Computed values

monoclinic Ga2Ni4La2Ca (space group C2/m), cobalt-for-nickel substitution (Co_Ni) (4-fold site), 1 in 12; HSE; substitution energy: 1.3 eV
Ga6Al2Se5S3 (space group P3m1), P substituting for S (site 2 of 3), 1 in 9; vdW-DF (remark: doubtful: it includes the strain energy of another functional's geometry); substitution energy: 2.0 eV
orpiment (arsenic trisulfide), bromine-for-sulfur substitution (Br_S) (site 1 of 3), 1 in 24; r2SCAN+D3(BJ); substitution energy: 0.8 eV
tetragonal BaTeSe2 (space group P4mm), yttrium-for-barium substitution (Y_Ba), 1 in 8; r²SCAN; substitution energy: 1.1 eV
hexagonal Ga5InSr5 (space group P-6m2), lanthanum-for-strontium substitution (La_Sr) (5-fold site), 1 in 15; SevenNet-l3i5 (machine-learned potential); substitution energy: -0.3 eV
tetragonal SnPb3Se2Te2 (space group P4mm), antimony-for-tin substitution (Sb_Sn), 1 in 4; LDA (remark: doubtful: it includes the strain energy of another functional's geometry); substitution energy: 0.8 eV
trigonal Sc2H2ClBr3 (space group P3m1), selenium-for-bromine substitution (Se_Br) (site 3 of 3), 1 in 12; HSE06+D3(BJ) (remark: doubtful: it includes the strain energy of another functional's geometry); substitution energy: 2.8 eV
monoclinic SnIn2YSe4 (space group P2/m), bismuth-for-tin substitution (Bi_Sn), 1 in 4; GGA-PBEsol; substitution energy: 0.1 eV